Calculated properties

AlN (aluminum nitride) (space group No. 186), ordered alloy formed by replacing 1 out of every 8 Al atoms with Ca, wurtzite structure, neutral Al7CaN8 cell of symmetry Cm, in tension along [0001], other stresses relaxed by r²SCAN (remark: the cell distorts with no load, and only one orientation of that was followed) => dilatation at 12.2% applied strain in tension 8.2 %, dilatation at 12.5% applied strain in tension 8.5 %, dilatation at 12.8% applied strain in tension 8.8 %
reaction Mo(C6H6)* + O* → Mo(cyclo[CCHCHCHCHCH])* + OH* on Mo(111) by harmonic transition-state theory on RPBE//rev-vdW-DF2 => 200 °C forward rate constant per site at unit coverages, log10(k/s⁻¹) -2.4, 300 °C forward rate constant per site at unit coverages, log10(k/s⁻¹) 0.2, 400 °C forward rate constant per site at unit coverages, log10(k/s⁻¹) 2.0, lg(k_rev/s⁻¹) at 300 °C, site-normalised, unit coverages 5.7
amorphous ternary oxide containing indium and zinc in a mole ratio of 5 to 1, In atom (bonded to 5 O; 3.66 Å from the defect) at an O vacancy (charge 0; the missing O was bonded to 4 In; nearest metals In at 1.8 Å, In at 2.0 Å, In at 2.8 Å, In at 2.8 Å and In at 3.7 Å) by LAK on r2SCAN geometries (remark: such values missed their lab check, which had only other elements; a learned potential made the glass; the structure isn't a minimum in HSE06; it may ionize in a larger cell; includes a lasting rearrangement of the glass) => ¹¹⁵In NQCC (C_Q) -147 MHz
β-Si3N4(0001) with 6.0 NH2 and 6.0 NH per nm², Si atom (in H4NSi; bonded to 2 H and N, and to N of the surface) of the adsorbed product of the step N-SiH2I* + NH3 → N-SiH2(NH2)* + HI (earlier: SiH2I2 binds at N-H and loses I as HI), coverage 0.67 per nm² by PBEsol ΔSCF on r2SCAN+rVV10 geometries (remark: not checked against measurements; the product may have lower forms) => Si 2p3/2 binding energy minus that of Si coordinated by 2 H and 2 I in gas-phase SiH2I2 -2.68 eV
initially bare CoSi2(111), ending in a Si-Co-Si trilayer, after adsorbing 12.8 H per nm², 1.10 nm² cell by rev-vdW-DF2//r2SCAN+rVV10 => vacuum level relative to the Fermi level 4.82 eV, change in work function from the unmodified surface -0.48 eV
cubic yttrium oxide, Na on the Y site, on the 8a site with 6 O neighbours at a mean 2.28 Å by DD-RSH-CAM (remark: this charge state isn't settled) => shortest Na–O bond length, q = +4 2.13 Å, off-center distance of the Na dopant, charge state +4 0.66 Å, shortest Na–O bond length, q = +3 2.19 Å, off-center distance of the Na dopant, charge state +3 0.64 Å, shortest Na–O bond length, q = +2 2.27 Å, off-center distance of the Na dopant, charge state +2 0.34 Å
gaseous HfS, name: hafnium monosulfide by ωB97X-D3(BJ) => r(Hf-S) 2.156 Å
an interstitial O2 molecule in amorphous In-Ga-Zn oxide (In:Ga:Zn = 1:1:4), at a site beside a void where it rests at charge 0 as a triplet O2 molecule, with O bonded to no metal, and O bonded to Zn at 2.38 Å, Fermi level at the conduction band minimum, against O2 gas by r²SCAN (remark: a learned potential made the glass; not checked against measurements, and a related check on crystals missed; without dispersion; one site in one model) => formation energy of the defect in the 0 charge state 0.74 eV, formation energy of the defect in the -1 charge state 0.05 eV, formation energy of the defect in the -2 charge state -0.30 eV
*Al(CH3CH(CH2)CH3)2Cl → *Al(CH3CH(CH2)CH3)2 + *Cl on NiAl(110) (Al/Ni termination) by harmonic transition-state theory on rev-vdW-DF2 (remark: this method missed its lab check on barriers; the saddle has no imaginary mode on a rigid slab) => log10 of the rate constant of the forward reaction in s⁻¹ at 200 °C 9.9, log10 of the rate constant of the forward reaction in s⁻¹ at 300 °C 10.4, log10 of the rate constant of the forward reaction in s⁻¹ at 400 °C 10.8, lg(k_rev/s⁻¹) at 300 °C, site-normalised, unit coverages 11.2, log10 of the reaction probability per gas-surface collision at 300 °C 0.0
w-Al0.75Sc0.25N:(Zn,O) with Zn substituting 2.08% of cations and O substituting 2.08% of anions, stress-free, one quasi-random Al35Sc12ZnN47O cell, single domain by GGA-PBEsol (remark: the same calculation in r2SCAN+rVV10 missed its lab check) => piezoelectric strain constant d33 18.1 pm/V, piezoelectric strain constant d31 -6.8 pm/V, piezoelectric strain constant d15 -3.1 pm/V, d33,f (clamped film, along c) 10.44 pm/V
amorphous InGaZnO4 of low density (4.75 g/cm³), Zn atom (neighbours O at 1.91, 1.91 and 2.08 Å; H at 1.68 Å; nearest metal Ga at 3.12 Å; 1.68 Å from the defect) at interstitial H (charge -1; as H on metal; nearest metals Zn at 1.7 Å, In at 1.9 Å, In at 3.4 Å, Zn at 3.5 Å and Ga at 3.5 Å) by LAK on r2SCAN geometries (remark: such values missed their lab check; a learned potential made the glass; usually not the lowest form at this charge; includes a lasting rearrangement of the glass) => ⁶⁷Zn NQCC (C_Q) -21.2 MHz, asymmetry ηQ of the quadrupole coupling tensor 0.72
a-InGaZnO (In:Ga:Zn = 1:3:6), Zn atom (bonded to 4 O; 3.37 Å from the defect) at an O vacancy holding one H (charge -1; as H on metal; the missing O was bonded to 1 In, 1 Ga and 1 Zn; nearest metals Ga at 2.1 Å, Zn at 2.3 Å, Zn at 3.1 Å, In at 3.4 Å and Zn at 3.5 Å) by LAK on r2SCAN geometries (remark: such values missed their lab check; a learned potential made the glass; it may ionize in a larger cell; metals trap two of the electrons, and in HSE06 such forms are almost never as stable as charge +1) => ⁶⁷Zn NQCC (C_Q) -14.1 MHz
HfO2 (hafnium oxide), O PKA, monoclinic baddeleyite structure, axes a < b < c, β = 99°, bonded to 3 Hf, 192-atom cell at 0 K, kicked along [-1 -0.35 0.36], 68° from pointing at a bonded neighbour, on a line that passes 0.8 Å from the Hf atom 3.5 Å ahead, one trajectory after a recoil of 35.7 eV by r2SCAN molecular dynamics => PKA displacement magnitude Δr(t = 27.79 fs) 3.18 Å, PKA displacement magnitude Δr(t = 41.91 fs) 3.34 Å, PKA displacement magnitude Δr(t = 62.29 fs) 3.40 Å, PKA displacement magnitude Δr(t = 93.77 fs) 4.20 Å, PKA displacement magnitude Δr(t = 139.63 fs) 3.67 Å, PKA displacement magnitude Δr(t = 211.29 fs) 3.53 Å
ethylenediamine-assisted hydrolysis of the Si–Ge bond in Si(GeH3)(OH)2-GeH3 (SiGe cluster model) in aqueous solution, 3 further explicit waters, etchant at 1 mol/L, associative path by ωB97M-V/SMD//B3LYP-D4 (remark: this method missed its lab check) => Gibbs energy change ΔG for forming the prereaction complex from the separated reactants at 25 °C 1.3 kJ mol⁻¹, first transition-state free energy with respect to infinitely separated reactants (silicon–oxygen bond formation and hydrogen transfer, 25 °C) 39.6 kJ mol⁻¹, free energy of intermediate 1 (adduct) at 25 °C with respect to the separated reactants 22.7 kJ mol⁻¹, ΔG(IM2) relative to isolated reactants (bond cleaved, new group on central atom, T = 25 °C) -20.6 kJ mol⁻¹, G(TS3, H transfer) − G(isolated reactants) at 25 °C 0.9 kJ mol⁻¹, G_rel of the product complex (25 °C, reference: infinitely separated reactants) -93.9 kJ mol⁻¹
reaction Ru(tmm)* → Ru(CH2C(CH)CH2)* + H* on Ru(0001) precovered with 11.8 O per nm², 1.02 nm² cell, tmm: trimethylenemethane by RPBE//rev-vdW-DF2 (remark: the layer rearranges into a higher form than its reference, and a lower one may exist) => ETS − EIS, with the adsorbed reactant as initial state 1.95 eV, reverse activation barrier from the separately adsorbed products 0.52 eV
beta-silicon carbide, Si interstitial, 3C polytype, charge +1, spin 1/2, about Cs symmetry, nucleus: C with 4 Si at 1.85 to 1.90 Å, 4.25 Å from the atom with the most spin, mean of 2 alike by PBEsol on HSE06 geometries (remark: this charge is never the stable one; the state is in doubt) => ¹³C isotropic hyperfine parameter a_iso 32.7 MHz, dipolar ¹³C hyperfine coupling constant T (A∥ = a_iso + 2T) 1.74 MHz, local spin population from Voronoi analysis 0.021 electrons
one Al atom on suspended single-layer 1H-MoSe2 with two adjacent Se2 double vacancies, each an empty column, at its deepest site by r2SCAN+rVV10 => distance from the sheet's mid-plane 1.01 Å, net Bader charge of Al 1.54 e, Hirshfeld moment on Al 0.04 μ_B, total spin moment M_tot 1 μ_B, r_min(Al–Mo) 2.43 Å, r_min(Al–Se) 2.53 Å
Al(C2H5)2Br(ads) → Al(C2H5)Br(ads) + C2H5(ads) on Al3Ti(110) with Al termination by harmonic transition-state theory on optB88-vdW//rev-vdW-DF2 (remark: the same calculation in rev-vdW-DF2 missed its lab check on barriers; no saddle, as the path falls straight to the products; a reactant or product has no intact minimum) => lg(k_rev/s⁻¹) at 300 °C, site-normalised, unit coverages 10.6
gas-phase dissociative ionization e⁻ + BMe2(SiCl3) → BMe2⁺ + SiCl3 + 2 e⁻ by B2GP-PLYP-D3(BJ)//ωB97X-D3(BJ) (remark: not checked against measurements) => reaction threshold energy from thermochemistry at 0 K 9.78 eV
fluorinated MgO(111), with 13.1 bridging F per nm² by r2SCAN on r2SCAN+rVV10 geometries => surface-normal component of the clamped-ion dielectric tensor at the center of a thin slab 2.8
a-InGaZnO (In:Ga:Zn = 2:1:1), Zn atom (neighbours O at 1.87, 1.93, 1.96 and 1.99 Å; nearest metal In at 3.05 Å; 3.72 Å from the defect) at interstitial H (charge 0; as H on metal; nearest metals Zn at 1.7 Å, In at 2.1 Å, Zn at 2.6 Å, In at 2.8 Å and In at 3.0 Å) by LAK on r2SCAN geometries (remark: a learned potential made the glass; the structure isn't a minimum in HSE06; this form is never the stable one in HSE06) => Ns↑ − Ns↓ in the atom's PAW sphere -0.002 electrons, p spin population ρp inside the atom's PAW sphere 0.000 electrons, d spin density integrated over the atom's PAW sphere 0.013 electrons
the gas-phase reaction AlH2(acac) → AlH(acac) + H, acac: acetylacetonate by a collision-limit estimate on ωB97M-V//PBE0-D3(BJ) with Lindemann falloff (remark: not checked against measurements) => decadic logarithm of the maximum rate coefficient in s⁻¹ at 300 °C in 100 Pa of N2 -14.9
near-interfacial V_O in an amorphous HfO2/InGaZnO4 bilayer, both layers amorphous, 1.0 Å into the amorphous InGaZnO4 from interface 1 by HISS (remark: one site in one model; one charge is only metastable; includes a wider rearrangement of the stack; a lower structure may be missing; the same calculation in HSE06 missed its lab check) => ε(+2/+1) − E_VBM, a-InGaZnO4 5.20 eV
e + GeH(NH2)2 → H + Ge(NH2)2+ + 2e (dissociative ionization, gas phase) by PBE0-D3(BJ)//ωB97X-D3(BJ) (remark: not checked against measurements) => reaction threshold energy from thermochemistry at 0 K 9.75 eV
aqueous [Cd(C2H2N3)(H2O)5]⁺, octahedral, singlet, ligand bound by 1 ring N; ligand, in any protonation state: 1,2,4-triazole by ωB97M-V/SMD//B3LYP-D4 with no outer waters => Wiberg bond order between cadmium and the coordinated ring nitrogen 0.21, minimum cadmium–water Wiberg bond index 0.08, highest Wiberg bond index (WBI) between Cd and a coordinated water molecule 0.11
the reaction CH2NH* → CHNH* + H* on Mo/N-terminated β-Mo2N(001) by optB88-vdW//rev-vdW-DF2 (remark: the same calculation in rev-vdW-DF2 missed its lab check) => ETS − EIS, with the adsorbed reactant as initial state 0.41 eV, saddle-point energy with respect to the gaseous reactant -2.03 eV
gas-phase dissociation CH3C≡CH⁺ → C2H + CH3⁺, parent molecule: propyne by ωB97M-V//ωB97X-D3(BJ) (remark: not checked against measurements) => dissociation energy at 0 K 5.27 eV
the reaction SiHCH2CHCH2* → CH2CHCH2* + SiH* on Co/Si-terminated CoSi(100) by optB88-vdW//rev-vdW-DF2 (remark: the same calculation in rev-vdW-DF2 missed its lab check) => ETS − EIS, with the adsorbed reactant as initial state 1.01 eV
hexagonal ZnO (P63mc) with Zr substituting for 2.78% of the Zn atoms (1.2×10²¹ cm⁻³), periodic array of neutral dopants, at the undoped r2SCAN lattice, no spin-orbit coupling by LAK on r2SCAN geometries (remark: the same calculation in HSE06 missed its lab check) => calculated doping-induced change in the separation of the host-like conduction and valence band edges -0.022 eV
organosilicate glass (SiCOH) with CH3/Si = 1/3 (Si30C10O55H30 model), one Kr atom, at one cell's lowest site, centred 2.62 Å from the nearest atom of the undisturbed glass, closest contact Kr to H 2.92 Å, at rest by r2SCAN+rVV10 (remark: the glass is a bond-switching model) => net Bader charge of the krypton atom 0.01 e, largest single-atom displacement of the glass network 0.37 Å, host strain energy 0.01 eV
KNbO3 perovskite, (001) film at +2% biaxial strain, space group Amm2 by r2SCAN+rVV10 (remark: not checked against measurements) => effective number of neighbours coordinating niobium 5, largest Nb displacement magnitude u_max from ideal positions 0.23 Å, largest O displacement magnitude u_max from ideal positions 0.04 Å
amorphous Al2O3 with 7.2 OH per nm², reaction O-H* + SiMe3(NMe2) → O-SiMe3* + HNMe2 (SiMe3(NMe2) = (dimethylamino)trimethylsilane), 1.11 nm² cell, gas at 10 Pa by transition-state theory on r2SCAN+rVV10 (remark: this method missed its lab check on sticking probabilities; a higher saddle may lie on the way; one patch of a glass that a learned potential made; the saddle may be that of another motion; the slab has a lower form) => log10 of the site-normalized net reaction rate in s⁻¹ at 150 °C, with competing channels neglected 0.1, log10 of the site-normalized net reaction rate in s⁻¹ at 250 °C, with competing channels neglected -0.5, log10 of the site-normalized net reaction rate in s⁻¹ at 350 °C, with competing channels neglected -0.9, log10 of the site-normalized net reaction rate in s⁻¹ at 450 °C, with competing channels neglected -1.1